Calculated properties

Q: What does r²SCAN give for Ag₅AuZn₆ (Immm, #71)?
A: The Ag 4d partial density of states at the Fermi level per eV per Ag atom is 0.032, the Au 5d partial density of states at the Fermi level per eV per Au atom is 0.054 and the Zn 3d partial density of states at the Fermi level per eV per Zn atom is 0.004.